Task: estimate the PBEsol result for a Ge dopant on a Ta site in β-TaNO (1 of 8 replaced).
Answer: total magnetic moment per cell 0.999 μ_B and maximum atom-resolved spin moment 0.387 μ_B

Q: What does r2SCAN+rVV10 give for a Sb dopant on a Bi site in hexagonal Sc2PBi (space group P6_3/mmc) (1 of 8 replaced)?
A: The substitution energy E_sub is -0.54 eV.